{"formula": "NbCrC", "sg": "P3m1", "xc": "PBE", "average DOS within approximately ±0.2 eV of the Fermi level [states/eV per atom]": 0.494, "Fermi-surface average of vF [10⁵ m/s]": 3.666}
{"formula": "orthorhombic FeCoNi", "sg": "Imm2", "case": "uniaxially strained by +3% along [010]", "xc": "LDA", "mean atomic volume [A^3/atom]": 10.3}
{"formula": "NiCoRuAl3", "sg": "P4mm", "xc": "PET-OMat-S (machine-learned potential)", "remark": "without LO-TO splitting", "ω_max(Γ) [cm⁻¹]": 368}
{"formula": "tetragonal YFe2B2", "sg": "I4/mmm", "case": "(100) biaxial strain, ε = -1.5%", "xc": "MACE-MPA-0 (machine-learned potential)", "E(ε) − E(0) [meV/atom]": 5.663, "mean in-plane stress (negative in compression) [GPa]": -4.867}